Compound & Space group & Method & Cell volume per atom [Å³/atom] \\
\hline
Sc2SiO5 & Pnma & MACE-MPA-0 (machine-learned potential) & 13.1 \\
CuZn5Ga4 & R-3m & GGA-PBEsol & 15.1 \\